1. alpha-cristobalite SiO₂ (101) surface carrying 4.9 × 10¹⁴ single silanols/cm², band of the symmetric Si-C stretch of CH3 bonded to Si (mixed with the symmetric Si-O stretch of O bonded to two Si; one mode per cell) at the reacting site before the step O-SiMe3* + MoO2Cl2 → O-MoO2Cl* + SiMe3Cl (earlier: SiMe3(NMe2) binds at O-H and loses NMe2 as HNMe2), 1.6 nm² supercell: DFT-PBEsol (remark: not checked against measurements; less sure, as it couples to atoms that were held; rough, from few k-points) IR intensity per cell summed over both in-plane directions 1.7 km/mol
2. H-terminated Si(110) (apart from the reaction site), band of the Si-H stretch of SiH bonded to Ge and two Si (one mode per cell) at the reacting site after the step GeH4(g) → GeH3* + H* (at two bonded surface atoms (bare Ge and bare Ge)), 1.3 nm² supercell: DFT-PBEsol (remark: not checked against measurements; the product may have lower forms; rough, from few k-points) IR intensity per cell summed over both in-plane directions 64 km/mol